Task: estimate the GGA-PBEsol result for HfZrN2(11-20) (No. 187) (t_film = 6.3 Å).
Answer: density of states within about 0.2 eV of the Fermi energy 0.563 states/eV per atom

Q: What does GGA-PBEsol give for the (111) surface of Nb (Im-3m) (4.8 Å film)?
A: The density of states within about 0.2 eV of the Fermi energy is 0.911 states/eV per atom.

Task: estimate the PW91 result for the (100) surface of CoFe (C2/m) (8.5 Å film).
Answer: density of states within about 0.2 eV of the Fermi energy 0.979 states/eV per atom, spin polarization near the Fermi level -69.12 % and maximum site-projected spin moment 2.852 μ_B

Task: estimate the RPBE result for fcc Au.
Answer: density of states within about 0.2 eV of the Fermi energy 0.278 states/eV per atom and average Fermi velocity 13.64 10⁵ m/s

Q: What does GGA-PBEsol give for BeCo2Si (No. 225)?
A: The density of states within about 0.2 eV of the Fermi energy is 0.391 states/eV per atom and the average Fermi velocity is 3.316 10⁵ m/s.

Q: What does LDA give for ZrTi2N3(001) (No. 71) (t_film = 18.4 Å)?
A: The density of states within about 0.2 eV of the Fermi energy is 0.431 states/eV per atom.

Q: What does GGA-PBEsol give for PtNiSi2 (Pmn21)?
A: The density of states within about 0.2 eV of the Fermi energy is 0.280 states/eV per atom.

Task: estimate the GGA-PBEsol result for Li3ZnSn(11-20) (No. 160) (t_film = 6.8 Å) (remark: doubtful).
Answer: density of states within about 0.2 eV of the Fermi energy 0.263 states/eV per atom

Q: What does GGA-PBEsol give for WGe2(001) (No. 139) (t_film = 12.3 Å)?
A: The density of states within about 0.2 eV of the Fermi energy is 0.699 states/eV per atom.

Q: What does GGA-PBE give for CoPtSi4(11-20) (No. 166) (t_film = 7.8 Å)?
A: The density of states within about 0.2 eV of the Fermi energy is 0.423 states/eV per atom.

Q: What does GGA-PBE give for HfZr2TiN2(010) (No. 38) (t_film = 7.7 Å)?
A: The density of states within about 0.2 eV of the Fermi energy is 0.881 states/eV per atom.

Q: What does PBE+D3(BJ) give for BaSi (No. 63)?
A: The density of states within about 0.2 eV of the Fermi energy is 0.318 states/eV per atom.

Task: estimate the GGA-PBEsol result for TiZrN2 (P4/mmm).
Answer: density of states within about 0.2 eV of the Fermi energy 0.401 states/eV per atom and average Fermi velocity 7.531 10⁵ m/s

Q: What does GGA-PBE give for a (110)-oriented film of TiN (thickness t ≈ 9 Å)?
A: The density of states within about 0.2 eV of the Fermi energy is 0.409 states/eV per atom.

Q: What does GGA-PBEsol give for WTiO4(100) (No. 119) (t_film = 5.9 Å)?
A: The density of states within about 0.2 eV of the Fermi energy is 0.446 states/eV per atom.

Q: What does LDA give for LiAg2Ge (No. 225)?
A: The density of states within about 0.2 eV of the Fermi energy is 0.255 states/eV per atom and the average Fermi velocity is 9.722 10⁵ m/s.